DFT results

reconstruction of the F-bearing fluorinated (10-10) face of hexagonal wurtzite ZnO, after HF adsorption (4.5 molecules nm⁻²), 1.34 nm² surface cell by r2SCAN+rVV10 (remark: a rebuilt layer, which a real surface needn't reach; from a provisional projection) -> mean F-Zn ICOHP (added F bonded to 3 Zn, with at least one of those over 0.6 Å above it) -0.94 eV, mean F-Zn bond order ICOBI (added F bonded to 3 Zn, with at least one of those over 0.6 Å above it) 0.11